hybrid DFT (HSE06) run on rutile GeO2, substitutional vanadium on the Ge site, charge -1, S = 1, approximately D2h symmetry finished: net spin on all the Ge atoms = 0.04 electrons, net spin on all the O atoms = 0.14 electrons, net spin on all the V atoms = 1.82 electrons
r2SCAN on HSE06 geometries run on monoclinic O2Zr in P21/c, substitutional Ti on the Zr site adjacent to substitutional Ge on the Zr site, q = +1, S = 1/2, approximately C1 symmetry (remark: a lower, rearranged state exists) finished: net spin on all the Ge atoms = -0.01 electrons, net spin on all the O atoms = 1.05 electrons, net spin on all the Ti atoms = -0.03 electrons, net spin on all the Zr atoms = -0.01 electrons